Calculated properties

1. YAu(100) surface in Cmcm, No. 63, 5.5 Å thick layer: r²SCAN surface energy σ 1.18 J/m^2
2. TiAg2Cu3Al4 in Cm, (010) surface, 8.3 Å film: WC (remark: doubtful: it includes the strain energy of another functional's geometry) surface energy σ 1.35 J/m^2
3. Mg3RhAg2(10-10) surface in P-3m1, No. 164, 3.9 Å thick layer: r²SCAN+D3(BJ)-ATM surface energy σ 1.28 J/m^2
4. Nb3W3Mo2(010) surface in Immm, No. 71, 9.0 Å thick layer: r²SCAN surface energy σ 2.93 J/m^2